First-principles data

Formula & Symmetry & System & Functional & Remark & Result & experiment \\
\hline
β-Ge3N4 & P63/m & - & PBE+D3 & doubtful: it includes the strain energy of another functional's geometry & enthalpy of formation -0.04 eV atom⁻¹ & Ge3N4 (phase not stated): formation enthalpy = -15.7 kcal/mol (298 K) \\
HfZrO4 & P21 & (001) face, 10.6 Å thin film & MACE-MPA-0 (machine-learned potential) & - & surface energy γ 2.05 J m⁻² & - \\
ZrTi2PtSi4 & Pm & - & DFT-PBEsol & - & density of states within about 0.4 eV of the Fermi energy 0.584 states/eV per atom & - \\
2H-CuGaO2 & - & (10-10) face, 12.7 Å thin film & DFT (LDA) & - & ionization energy 5.34 eV & - \\